Q: What does r2SCAN+rVV10 give for P63/mmc Hf(10-10) on I41/a HfGeO4(001) (remark: this method failed a lab check: work of separation)?
A: The work of separation W_sep is 3.57 J/m².

Q: What does r2SCAN+rVV10 with HSE06 band edges give for the cubic CaS (100)/monoclinic As₂Te₃ (100) heterojunction?
A: The valence-band edge of the film above that of the substrate is -0.675 eV and the conduction-band edge of the film above that of the substrate is 2.06 eV.

Task: estimate the r2SCAN+rVV10 result for Fm-3m KBr(100) on P-3m1 SrMg2Bi2(10-11).
Answer: work of separation W_sep 0.409 J/m², shortest interatomic distance across the interface 2.77 angstrom and interface dipole -1.45 eV

Q: What does r2SCAN+rVV10 give for the cubic SrF₂ (111)/trigonal BaMg₂Bi₂ (0001) interface?
A: The work of separation W_sep is 0.693 J/m², the shortest interatomic distance across the interface is 1.96 angstrom and the interface dipole is -1.07 eV.

Task: estimate the r2SCAN+rVV10 result for the tetragonal Ni₂B (101)/trigonal CaZn₂As₂ (101̄1) interface (remark: this method failed a lab check: work of separation).
Answer: work of separation W_sep 2.19 J/m²

Task: estimate the HSE06 result for BiMgCdInO₆ in R3, rhombohedral.
Answer: calculated smallest valence-to-conduction band separation at the same k-point 2.10 eV and calculated band gap with SOC 1.98 eV

Task: estimate the r2SCAN+rVV10 with HSE06 band edges result for the trigonal SnSe₂ (0001)/cubic MgSe₂ (100) heterojunction.
Answer: valence-band edge of the film above that of the substrate -0.361 eV and conduction-band edge of the film above that of the substrate -1.76 eV

Q: What does r2SCAN give for amorphous HfSiO₄ with a Mg₃Sr metal gate (remark: a learned potential made the glass)?
A: The vacuum work function of the electrode cleaved from the insulator is 2.70 eV.

Q: What does r2SCAN+rVV10 give for the cubic ZrB₁₂ (100)/tetragonal ZrO₂ (100) interface, coincidence cell 3?
A: The shortest interatomic distance across the interface is 1.41 angstrom and the interface dipole is 2.34 eV.

Q: What does r2SCAN+rVV10 give for P63mc AlN(10-10) on F-43m BP(100)?
A: The work of separation W_sep is 2.39 J/m².

Task: estimate the r2SCAN+rVV10 with HSE06 band edges result for P42/mnm V8N(100) on Fm-3m ZrO2(110) (remark: this method failed a lab check: a barrier's change between two metals on one substrate).
Answer: Schottky barrier Φn 0.992 eV and Schottky barrier Φp 4.00 eV

Q: What does HSE06+SOC give for the junction between InₓGa₁₋ₓAs (x = 0.3125) and Al₀.₆₂₅Ga₀.₃₇₅As₀.₅₆₂₅Sb₀.₄₃₇₅, strained to In₀.₃₇₅Al₀.₆₂₅As (001)?
A: The conduction-band edge of the second layer above that of the first layer is 0.916 eV, the valence-band edge of the first layer above that of the second layer is -0.112 eV, the calculated band gap Eg of the first layer is 0.719 eV and the calculated band gap Eg of the second layer is 1.52 eV.

Task: estimate the r2SCAN result for the interface between CoSi and InAs (001).
Answer: energy per unit interface area 1.60 J/m²

Task: estimate the r2SCAN+rVV10 result for Fm-3m Al(111) on I41/amd ScPO4(110) (remark: this method failed a lab check: work of separation).
Answer: work of separation W_sep 0.756 J/m²

Q: What does r2SCAN+rVV10 with HSE06 band edges give for the cubic CdF₂ (110)/tetragonal Ga₂AsP (100) [zincblende (110)] heterojunction?
A: The valence-band edge of the film above that of the substrate is -3.90 eV and the conduction-band edge of the film above that of the substrate is -0.436 eV.

Task: estimate the r2SCAN+rVV10 with HSE06 band edges result for the tetragonal SnF₄ (001)/orthorhombic CsPbBr₃ (010) heterojunction.
Answer: valence-band edge of the film above that of the substrate -5.53 eV and conduction-band edge of the film above that of the substrate -1.65 eV